crystal & symmetry & theory & result \\
\hline
Pb$_6$GdLi & Fm$\bar{3}$m & DFT (r2SCAN) & E$_f$ -0.26 eV/atom \\
BiInCs$_2$ & Pbcm & DFT (r2SCAN) & average volume per atom 45.5 Å^3/atom \\
AlScO$_3$ & P6$_3$/mmc & r2SCAN+U & total magnetic moment per atom 0.00 μB per atom \\
Cs2TlTaS4 & I-42m & r2SCAN+rVV10 & total magnetic moment per atom 0.00 μB per atom \\
CuAg$_3$F$_5$ & P4/mbm & DFT (r2SCAN) & maximum on-site magnetic moment 0.73 Bohr magnetons; spontaneous magnetization 0.00 T; energy of the lowest non-ferromagnetic order relative to the ferromagnetic state -68.2 meV per magnetic atom \\
ZnBa$_3$ON$_2$ & P4/mmm & DFT (r2SCAN) & E$_f$ -1.22 eV/atom \\
VAlO$_4$ & F$\bar{4}$3m & DFT (PBE) & E$_f$ -2.65 eV/atom \\
YKTe$_2$ & R$\bar{3}$m & HSEsol & theoretical VBM–CBM gap 1.88 eV \\